Computed values

Formula  Symmetry  System  Theory  Remark  Result
La4MnOS6  P63mc  -  r2SCAN and HSE06  -  electronic permittivity 6.31; ionic permittivity 15.6; refractive index 2.51; birefringence 0.023; reflectance below the gap 0.185; electronic polarisability 41.0 Å³ per formula unit
Ag2In2TeSe3  C2  -  r2SCAN+rVV10 and r2SCAN  -  mean electronic permittivity 8.81
α-Zr2N2S  -  electrons as charge carriers  HSE06 with spin–orbit coupling  -  Seebeck coefficient at 300 K (doping 1e+18 per cm³) -446 μV/K; Seebeck coefficient at 300 K (doping 1e+19 per cm³) -253 μV/K; Seebeck coefficient at 300 K (doping 1e+20 per cm³) -92 μV/K; Seebeck coefficient at 300 K (doping 1e+21 per cm³) -23 μV/K
Pb2NiWO6  Fm-3m  -  r2SCAN+U  has imaginary modes; without LO-TO splitting  highest zone-center phonon 849 cm⁻¹